According to PET-OMat-S+D3(BJ) (machine-learned potential), trigonal SrMg5Sb4 in P-3m1 has a Hill-averaged shear modulus G_H of 20.88 GPa, a VRH Young's modulus of 54.24 GPa, an elastic stiffness coefficient c11 of 74.22 GPa, an elastic stiffness coefficient c12 of 40.30 GPa, an elastic stiffness coefficient c13 of 26.06 GPa and an elastic stiffness coefficient c33 of 72.89 GPa.
According to MACE-MPA-0 (machine-learned potential), Gd2MnNi2 in Immm (remark: doubtful: it relaxed to a cell whose proportions differ from the given one's by over 8%) has a Hill-averaged shear modulus G_H of 23.52 GPa, a VRH Young's modulus of 63.40 GPa, a Poisson's ratio (Voigt–Reuss–Hill average) of 0.348, a speed of sound (longitudinal, polycrystalline) of 3.460 km/s, a transverse acoustic velocity v_T in polycrystalline form of 1.672 km/s and a Debye temperature derived from elastic moduli of 208.9 K.
According to Stillinger-Weber (force field), monoclinic HgZn2CdTe4 in Pm has a Hill-averaged shear modulus G_H of 18.80 GPa, a VRH Young's modulus of 49.88 GPa, a largest normal-mode wavenumber at the simulation cell's Brillouin-zone center of 269.1 cm-1, an enthalpy of mixing ΔH_mix from the Pmm2 end members HgZn3Te4 and HgCd3Te4 of 4.218 meV per atom, a Poisson's ratio (Voigt–Reuss–Hill average) of 0.326 and a speed of sound (longitudinal, polycrystalline) of 3.378 km/s.
According to PET-OMAD-S (machine-learned potential), β-BeO has a Hill-averaged shear modulus G_H of 115.2 GPa, a VRH Young's modulus of 289.6 GPa, an elastic stiffness coefficient c11 of 300.2 GPa, an elastic stiffness coefficient c12 of 148.8 GPa, an elastic stiffness coefficient c13 of 117.8 GPa and an elastic stiffness coefficient c33 of 429.9 GPa. In experiments on BeO (P63mc), the shear modulus is 143 GPa (density 2.84 g/cm3, not fully dense) and the Young's modulus is 380 GPa (reference value at or below room temperature).
According to PET-MAD-S 1.6 (machine-learned potential), hexagonal CsY2TlSe4 in P-6m2 has a Hill-averaged shear modulus G_H of 23.06 GPa, a VRH Young's modulus of 57.46 GPa, an elastic stiffness coefficient c11 of 70.47 GPa, an elastic stiffness coefficient c12 of 21.75 GPa, an elastic stiffness coefficient c13 of 21.40 GPa and an elastic stiffness coefficient c33 of 69.02 GPa.
According to BEEF-vdW, trigonal Cd3ZnS3Te in P3m1 has a Hill-averaged shear modulus G_H of 14.54 GPa, a VRH Young's modulus of 39.42 GPa, an elastic stiffness coefficient c11 of 62.85 GPa, an elastic stiffness coefficient c12 of 35.98 GPa, an elastic stiffness coefficient c13 of 31.48 GPa and an elastic stiffness coefficient c33 of 87.80 GPa.
According to SevenNet-0 (machine-learned potential), monoclinic CsTlIn2Cl4 in P2/m has a Hill-averaged shear modulus G_H of 6.68 GPa, a VRH Young's modulus of 18.18 GPa, a Poisson's ratio (Voigt–Reuss–Hill average) of 0.360, a speed of sound (longitudinal, polycrystalline) of 2.723 km/s, a transverse acoustic velocity v_T in polycrystalline form of 1.273 km/s and a Debye temperature derived from elastic moduli of 129.6 K.
According to EAM (force field), tetragonal Ni2AuCu in P4/mmm has a Hill-averaged shear modulus G_H of 40.67 GPa, a VRH Young's modulus of 110.1 GPa, an elastic stiffness coefficient c11 of 150.2 GPa, an elastic stiffness coefficient c12 of 108.1 GPa, an elastic stiffness coefficient c13 of 112.5 GPa and an elastic stiffness coefficient c33 of 158.4 GPa.
At the DFT-LDA level, tetragonal BePbN2 in I-42d shows a Hill-averaged shear modulus G_H of 81.84 GPa, a VRH Young's modulus of 208.4 GPa, an elastic stiffness coefficient c11 of 228.1 GPa, an elastic stiffness coefficient c12 of 125.0 GPa and an elastic stiffness coefficient c13 of 116.0 GPa.
At the EAM (force field) level, orthorhombic AgCu in Pmma shows a Hill-averaged shear modulus G_H of 28.54 GPa, a VRH Young's modulus of 79.04 GPa, a Poisson's ratio (Voigt–Reuss–Hill average) of 0.385, a speed of sound (longitudinal, polycrystalline) of 3.992 km/s, a transverse acoustic velocity v_T in polycrystalline form of 1.729 km/s and a Debye temperature derived from elastic moduli of 236.3 K.
At the HSE06 hybrid DFT level, tetragonal CaZrIr2 in P4/mmm shows a Hill-averaged shear modulus G_H of 69.25 GPa, a VRH Young's modulus of 176.4 GPa, an elastic stiffness coefficient c11 of 246.0 GPa, an elastic stiffness coefficient c12 of 71.72 GPa, an elastic stiffness coefficient c13 of 82.97 GPa and an elastic stiffness coefficient c33 of 203.1 GPa.
At the PET-OMat-S (machine-learned potential) level, hexagonal TiIrAs in P-62m shows a Hill-averaged shear modulus G_H of 59.33 GPa, a VRH Young's modulus of 160.8 GPa, an elastic stiffness coefficient c11 of 289.4 GPa, an elastic stiffness coefficient c12 of 159.0 GPa, an elastic stiffness coefficient c13 of 134.2 GPa and an elastic stiffness coefficient c33 of 240.4 GPa.
At the DFT (PBEsol) level, ZnHfO3 in R-3 shows a Hill-averaged shear modulus G_H of 39.80 GPa, a VRH Young's modulus of 110.7 GPa, an elastic stiffness coefficient c11 of 298.6 GPa, an elastic stiffness coefficient c12 of 167.6 GPa, an elastic stiffness coefficient c13 of 101.2 GPa and an elastic stiffness coefficient c33 of 222.4 GPa.
According to PET-OMAD-S (machine-learned potential), tetragonal ZrZnAg in I4mm has a Hill-averaged shear modulus G_H of 35.16 GPa, a VRH Young's modulus of 95.01 GPa, an elastic stiffness coefficient c11 of 120.8 GPa, an elastic stiffness coefficient c12 of 97.25 GPa, an elastic stiffness coefficient c13 of 96.33 GPa and an elastic stiffness coefficient c33 of 137.5 GPa.
According to Stillinger-Weber (force field), monoclinic Zn2Hg2SeS2Te in Pm has a Hill-averaged shear modulus G_H of 25.48 GPa, a VRH Young's modulus of 68.16 GPa, a largest normal-mode wavenumber at the simulation cell's Brillouin-zone center of 412.1 cm-1, a Poisson's ratio (Voigt–Reuss–Hill average) of 0.337, a speed of sound (longitudinal, polycrystalline) of 3.951 km/s and a transverse acoustic velocity v_T in polycrystalline form of 1.957 km/s.
According to PET-MAD-S 1.6 (machine-learned potential), tetragonal B3N2P in I-4m2 has a Hill-averaged shear modulus G_H of 210.1 GPa, a VRH Young's modulus of 493.2 GPa, an elastic stiffness coefficient c11 of 419.1 GPa, an elastic stiffness coefficient c12 of 75.64 GPa, an elastic stiffness coefficient c13 of 201.5 GPa and an elastic stiffness coefficient c33 of 560.9 GPa.
According to SevenNet-l3i5+D3(BJ) (machine-learned potential), triclinic Hf2Te2Se5S3 in P1 has a Hill-averaged shear modulus G_H of 16.79 GPa, a VRH Young's modulus of 42.77 GPa, a largest normal-mode wavenumber at the simulation cell's Brillouin-zone center of 300.7 cm-1, an enthalpy of mixing ΔH_mix from the C2/m end members HfTeSe4 and HfTeS4 of -3.033 meV per atom and a Poisson's ratio (Voigt–Reuss–Hill average) of 0.274.
At the PET-OMat-S (machine-learned potential) level, Ni2PtAu9 in C2/m shows a Hill-averaged shear modulus G_H of 19.82 GPa, a VRH Young's modulus of 56.92 GPa, a largest normal-mode wavenumber at the simulation cell's Brillouin-zone center of 193.4 cm-1, an enthalpy of mixing ΔH_mix from the R-3m end members PtAu3 and NiAu3 of -1.430 meV per atom, a Poisson's ratio (Voigt–Reuss–Hill average) of 0.436 and a speed of sound (longitudinal, polycrystalline) of 3.172 km/s.
According to PET-OMat-S (machine-learned potential), hexagonal AuMg5 in P-62m has a Hill-averaged shear modulus G_H of 25.84 GPa, a VRH Young's modulus of 65.54 GPa, an elastic stiffness coefficient c11 of 75.78 GPa, an elastic stiffness coefficient c12 of 30.74 GPa, an elastic stiffness coefficient c13 of 29.65 GPa and an elastic stiffness coefficient c33 of 94.64 GPa.
At the PET-OMat-S+D3(BJ) (machine-learned potential) level, monoclinic Cs4Pt2S2TeSe in Cm shows a Hill-averaged shear modulus G_H of 11.75 GPa, a VRH Young's modulus of 31.18 GPa, a largest normal-mode wavenumber at the simulation cell's Brillouin-zone center of 303.4 cm-1, an enthalpy of mixing ΔH_mix from the Imm2 end members Cs2PtSSe and Cs2PtSTe of 4.324 meV per atom, a Poisson's ratio (Voigt–Reuss–Hill average) of 0.326 and a speed of sound (longitudinal, polycrystalline) of 2.697 km/s.
According to HISS, monoclinic Ba4CuAuO4Cl2 in C2/m has a Hill-averaged shear modulus G_H of 16.40 GPa, a VRH Young's modulus of 44.13 GPa, a largest normal-mode wavenumber at the simulation cell's Brillouin-zone center of 634.4 cm-1, an enthalpy of mixing ΔH_mix from the R-3m end members Ba2AuO2Cl and Ba2CuO2Cl of 0.834 meV per atom, a Poisson's ratio (Voigt–Reuss–Hill average) of 0.346 and a speed of sound (longitudinal, polycrystalline) of 3.670 km/s.
According to DFT (PBEsol), cubic Ba2GaTaO6 in Fm-3m has a Hill-averaged shear modulus G_H of 91.12 GPa, a VRH Young's modulus of 231.8 GPa, an elastic stiffness coefficient c11 of 257.5 GPa, an elastic stiffness coefficient c12 of 125.2 GPa and an elastic stiffness coefficient c44 of 112.9 GPa.
At the DFT (PBEsol) level, cubic SnTe shows a Hill-averaged shear modulus G_H of 31.56 GPa, a VRH Young's modulus of 77.55 GPa, an elastic stiffness coefficient c11 of 139.7 GPa, an elastic stiffness coefficient c12 of 1.54 GPa, an elastic stiffness coefficient c44 of 17.53 GPa and a largest normal-mode wavenumber at the simulation cell's Brillouin-zone center of 85.05 cm-1. When it is measured, the shear modulus is 19.7 GPa (ultrasonic pulse echo), the Young's modulus is 51.2 GPa (ultrasonic pulse echo), the C11 is 109.3 GPa (cubic, 293 K), the C12 is 2.1 GPa (cubic, 293 K) and the C44 is 11.72 GPa (298 K).
At the PET-OMAD-S (machine-learned potential) level, rhombohedral Hf2GaSi3 in R-3m shows a Hill-averaged shear modulus G_H of 16.07 GPa, a VRH Young's modulus of 46.26 GPa, an elastic stiffness coefficient c11 of 168.7 GPa, an elastic stiffness coefficient c12 of 115.1 GPa, an elastic stiffness coefficient c13 of 116.0 GPa and an elastic stiffness coefficient c33 of 129.5 GPa.
According to PET-OMat-S (machine-learned potential), monoclinic Ba2H2BrCl3 in Pm has a Hill-averaged shear modulus G_H of 9.26 GPa, a VRH Young's modulus of 24.94 GPa, a largest normal-mode wavenumber at the simulation cell's Brillouin-zone center of 4263 cm-1, an enthalpy of mixing ΔH_mix from the P2/m end members BaHBr2 and BaHCl2 of 6.398 meV per atom, a Poisson's ratio (Voigt–Reuss–Hill average) of 0.347 and a speed of sound (longitudinal, polycrystalline) of 3.327 km/s.
According to PET-OMAD-S (machine-learned potential), monoclinic HfTaTiSi6 in P2 has a Hill-averaged shear modulus G_H of 103.6 GPa, a VRH Young's modulus of 252.7 GPa, a Poisson's ratio (Voigt–Reuss–Hill average) of 0.220, a speed of sound (longitudinal, polycrystalline) of 6.304 km/s, a transverse acoustic velocity v_T in polycrystalline form of 3.779 km/s and a Debye temperature derived from elastic moduli of 508.7 K.
According to SevenNet-l3i5+D3(BJ) (machine-learned potential), trigonal Li2TeF6 in P-31m has a Hill-averaged shear modulus G_H of 27.70 GPa, a VRH Young's modulus of 71.06 GPa, an elastic stiffness coefficient c11 of 82.74 GPa, an elastic stiffness coefficient c12 of 33.34 GPa, an elastic stiffness coefficient c13 of 42.66 GPa and an elastic stiffness coefficient c33 of 89.64 GPa.
According to MACE-MPA-0 (machine-learned potential), monoclinic Ti2NbMo5 in C2/m has a Hill-averaged shear modulus G_H of 72.72 GPa, a VRH Young's modulus of 197.0 GPa, a Poisson's ratio (Voigt–Reuss–Hill average) of 0.354, a speed of sound (longitudinal, polycrystalline) of 6.124 km/s, a transverse acoustic velocity v_T in polycrystalline form of 2.907 km/s and a Debye temperature derived from elastic moduli of 385.4 K.
At the DFT (PBEsol) level, Li3Sc3Ag3Al2Ga in Imm2 shows a Hill-averaged shear modulus G_H of 51.06 GPa, a VRH Young's modulus of 127.0 GPa, a largest normal-mode wavenumber at the simulation cell's Brillouin-zone center of 399.5 cm-1, an enthalpy of mixing ΔH_mix from the F-43m end members LiScAgAl and LiScAgGa of 0.197 meV per atom, a Poisson's ratio (Voigt–Reuss–Hill average) of 0.244 and a speed of sound (longitudinal, polycrystalline) of 5.432 km/s.
According to DFT (PBEsol), rhombohedral Sc5InYN7 in R3m has a Hill-averaged shear modulus G_H of 138.0 GPa, a VRH Young's modulus of 336.6 GPa, an elastic stiffness coefficient c11 of 398.3 GPa, an elastic stiffness coefficient c12 of 106.5 GPa and an elastic stiffness coefficient c13 of 98.60 GPa.
According to r2SCAN meta-GGA, pyrite-type GeN2 has a Hill-averaged shear modulus G_H of 249.1 GPa, a VRH Young's modulus of 573.1 GPa, an elastic stiffness coefficient c11 of 555.0 GPa, an elastic stiffness coefficient c12 of 132.4 GPa and an elastic stiffness coefficient c44 of 278.0 GPa.
At the PET-OMAD-S (machine-learned potential) level, rhombohedral KNa2Au3SbAs in R3m shows a Hill-averaged shear modulus G_H of 12.64 GPa, a VRH Young's modulus of 33.38 GPa, a largest normal-mode wavenumber at the simulation cell's Brillouin-zone center of 221.4 cm-1, an enthalpy of mixing ΔH_mix from the R-3m end members KNa2Au3As2 and KNa2Au3Sb2 of 3.281 meV per atom, a Poisson's ratio (Voigt–Reuss–Hill average) of 0.320 and a speed of sound (longitudinal, polycrystalline) of 2.547 km/s.